{"compound": "In3PSb2", "space_group": "P3m1", "system": "substitutional Sn on the P site (site 2 of 2), on 1 of 6 sublattice sites", "method": "GGA-PBEsol", "ΔE_sub [eV]": 0.65}
{"compound": "Li2AgTlCl6", "space_group": "R3", "system": "In substituting for Tl, 1 in 4", "method": "r2SCAN+D3(BJ)-ATM", "ΔE_sub [eV]": -2.04}
{"compound": "In3Ga3B2As8", "space_group": "Pm", "system": "Zn substituting for In (site 1 of 3), 1 in 6", "method": "r²SCAN", "ΔE_sub [eV]": 0.12}
{"compound": "Mg2LaPt", "space_group": "Cmcm", "system": "substitutional Li on the Mg site, on 1 of 12 sublattice sites", "method": "r2SCAN+SOC", "remark": "doubtful: it includes the strain energy of another functional's geometry", "ΔE_sub [eV]": 0.39}
{"compound": "Ti3Se4", "space_group": "P6_3/m", "system": "substitutional Ag on the Ti site, on 1 of 12 sublattice sites", "method": "HSE", "remark": "doubtful: it includes the strain energy of another functional's geometry", "ΔE_sub [eV]": 2.95}
{"compound": "Zr2Cr3Si", "space_group": "P6_3/mmc", "system": "substitutional Ti on the Cr site, on 1 of 18 sublattice sites", "method": "r2SCAN+rVV10", "ΔE_sub [eV]": 0.19}
{"compound": "FeZn2Al6", "space_group": "P31m", "system": "substitutional Cd on the Zn site, on 1 of 12 sublattice sites", "method": "TM", "remark": "doubtful: it includes the strain energy of another functional's geometry", "ΔE_sub [eV]": 0.70}
{"compound": "Pb2SSe", "space_group": "P4mm", "system": "N substituting for S, 1 in 8", "method": "PET-MAD-S 1.6 (machine-learned potential)", "ΔE_sub [eV]": 3.04}
{"compound": "Sr6PdNi", "space_group": "P-31c", "system": "substitutional Pt on the Pd site, on 1 of 4 sublattice sites", "method": "r2SCAN+rVV10", "ΔE_sub [eV]": -0.87}
{"compound": "Al2Ge2O7", "space_group": "P2_1/m", "system": "substitutional In on the Ge site (site 1 of 2), on 1 of 8 sublattice sites", "method": "vdW-DF", "remark": "doubtful: it includes the strain energy of another functional's geometry", "ΔE_sub [eV]": 1.92}
{"compound": "Zr2GaC", "space_group": "R3m", "system": "substitutional In on the Ga site, on 1 of 7 sublattice sites", "method": "PET-OMat-S (machine-learned potential)", "ΔE_sub [eV]": 0.22}
{"compound": "Sc3RhGa3Si2", "space_group": "P31m", "system": "substitutional La on the Sc site, on 1 of 9 sublattice sites", "method": "GGA-PBEsol", "ΔE_sub [eV]": 0.92}
{"compound": "Ca3Pd4Sn2", "space_group": "C2/m", "system": "Si substituting for Sn, 1 in 8", "method": "GAM", "remark": "doubtful: it includes the strain energy of another functional's geometry", "ΔE_sub [eV]": 0.18}
{"compound": "Ca5Ir3O12", "space_group": "P-62m", "system": "Co substituting for Ir, 1 in 6", "method": "r²SCAN", "remark": "doubtful: the cells may be in different spin or electronic states, so their differences needn't come from the stated change", "ΔE_sub [eV]": -1.31}
{"compound": "BaPd2Al9", "space_group": "P6/mmm", "system": "substitutional Ni on the Pd site, on 1 of 4 sublattice sites", "method": "BLYP", "remark": "doubtful: it includes the strain energy of another functional's geometry", "ΔE_sub [eV]": 0.09}
{"compound": "Ni2PO5", "space_group": "Fddd", "system": "As substituting for P, 1 in 4", "method": "HSE", "remark": "doubtful: the cells may be in different spin or electronic states, so their differences needn't come from the stated change", "ΔE_sub [eV]": 3.85}
{"compound": "In2Ga2Al3Sb7", "space_group": "Imm2", "system": "substitutional Cd on the Al site (site 1 of 2), on 1 of 6 sublattice sites", "method": "optB86b-vdW", "remark": "doubtful: it includes the strain energy of another functional's geometry", "ΔE_sub [eV]": 0.67}
{"compound": "Cu2B2S3Se", "space_group": "C2", "system": "Te substituting for S (site 2 of 2), 1 in 12", "method": "GGA-PBEsol", "ΔE_sub [eV]": 1.73}
{"compound": "CrWCN", "space_group": "P3m1", "system": "substitutional P on the N site, on 1 of 9 sublattice sites", "method": "r²SCAN", "ΔE_sub [eV]": 1.81}
{"compound": "Ba2MgAu", "space_group": "R3m", "system": "substitutional Pb on the Mg site, on 1 of 7 sublattice sites", "method": "r2SCAN+SOC", "ΔE_sub [eV]": -0.90}
{"compound": "Cu2GeTe3", "space_group": "Cm", "system": "substitutional B on the Ge site, on 1 of 5 sublattice sites", "method": "PET-OMAD-S (machine-learned potential)", "ΔE_sub [eV]": 0.93}
{"compound": "MgScNi4", "space_group": "F-43m", "system": "substitutional Mn on the Ni site, on 1 of 16 sublattice sites", "method": "PET-OMat-S (machine-learned potential)", "ΔE_sub [eV]": 0.46}
{"compound": "ordered Cd0.5Zn0.5GeAs2", "space_group": "I-4", "system": "substitutional Ga on the Ge site (site 2 of 2), on 1 of 8 sublattice sites", "method": "HSE", "remark": "doubtful: it includes the strain energy of another functional's geometry", "ΔE_sub [eV]": 0.05}
{"compound": "Pb3SnSe2Te2", "space_group": "P4mm", "system": "substitutional Ag on the Sn site, on 1 of 4 sublattice sites", "method": "MACE-MPA-0 (machine-learned potential)", "remark": "doubtful: it includes the strain energy of another functional's geometry", "ΔE_sub [eV]": 0.62}